Formula; System; Theory; Remark; Result
SiH2I2 adsorbed on a bare In0.5Ga0.5As(110) slab; 0.69 intact molecules per nm²; rev-vdW-DF2//r²SCAN+rVV10; "the same calculation in r2SCAN+rVV10 missed its lab check; the alloy is an ordered stand-in; at best metastable, as a reacted form is lower in r2SCAN+rVV10"; adsorption energy (negative if bound) -0.72 eV
HI* on Si-terminated tetragonal WSi2(112) with F* preadsorbed at 14.5 nm⁻²; slab area 1.24 × 10⁻¹⁴ cm² per cell; optB88-vdW//rev-vdW-DF2; "the same calculation in rev-vdW-DF2 missed its lab check on clean surfaces; the surface itself rearranges; the layer rearranges into a lower form than its reference; the layer has a lower arrangement that the search missed; may include a further rebuilding of the surface"; adsorption energy (negative if bound) -0.32 eV
MeOH adsorbed on Si(111), with one F on each top Si atom; 0.87 intact molecules per nm²; r²SCAN+rVV10; "not checked against measurements; an idealized termination"; adsorption energy (negative if bound) -0.39 eV
ZnF2/Pt(111); -; optB88-vdW//rev-vdW-DF2; the same calculation in rev-vdW-DF2 missed its lab check; "adsorption energy (negative if bound) -1.12 eV; formation energy (against Zn(s), HF(g) and H2(g)) -0.81 eV"
acetic acid adsorbed on hydroxylated monoclinic ZrO2(001), with 7.5 bridging OH per nm²; 0.93 intact molecules per nm²; r²SCAN+rVV10; "not checked against measurements; at best metastable, as a reacted form is lower in r2SCAN+rVV10"; adsorption energy (negative if bound) -1.35 eV
CF4 on Ge(100)-(2×1) bearing an OH–H pair on every dimer in the same-side (non-alternating) arrangement along the row; 0.78 intact molecules per nm²; ωB97M-V//r²SCAN+rVV10; not checked against measurements; adsorption energy (negative if bound) -0.25 eV
CH3 on I-precovered Mo(321) (6.3 I/nm²); slab area 1.11 × 10⁻¹⁴ cm² per cell; rev-vdW-DF2; this method missed its lab check on clean surfaces; "adsorption energy (negative if bound) -2.13 eV; change in adsorption energy from the clean surface (positive if weaker) 0.68 eV"
CH3* on Co/Si-terminated CoSi(100) with Si* preadsorbed at 13.7 nm⁻²; slab area 1.17 × 10⁻¹⁴ cm² per cell; optB88-vdW//rev-vdW-DF2; the same calculation in rev-vdW-DF2 missed its lab check on clean surfaces; "adsorption energy (negative if bound) -2.87 eV; change in adsorption energy from the clean surface (positive if weaker) -0.64 eV"
N2H4 adsorbed on hydroxylated monoclinic HfO2(001), with 7.6 bridging OH per nm²; coverage 0.95 per nm², intact; rev-vdW-DF2//r²SCAN+rVV10; not checked against measurements; adsorption energy (negative if bound) -1.28 eV
Si2H6 adsorbed on Si-terminated TaSi2(10-12) precovered with 7.9 CH3O per nm²; 1.53 nm² cell; RPBE//rev-vdW-DF2; "the same calculation in rev-vdW-DF2 missed its lab check on clean surfaces; the surface itself rearranges; the layer rearranges into a lower form than its reference; an adsorbed state may be short-lived; it may split as it lands; the layer has a lower arrangement that the search missed; the search may have missed a lower arrangement of the layer; may include a further rebuilding of the surface"; adsorption energy (negative if bound) 0.17 eV
NH3 on CH3-precovered Ru(0001) (6.9 CH3/nm²); slab area 1.02 × 10⁻¹⁴ cm² per cell; rev-vdW-DF2; this method missed its lab check on clean surfaces; "adsorption energy (negative if bound) -0.80 eV; change in adsorption energy from the clean surface (positive if weaker) 0.38 eV"
CoCl2 adsorbed on Al/Co-terminated CoAl(110) precovered with 6.6 Cl per nm²; 0.91 nm² cell; RPBE//rev-vdW-DF2; the same calculation in rev-vdW-DF2 missed its lab check on clean surfaces; adsorption energy (negative if bound) -0.63 eV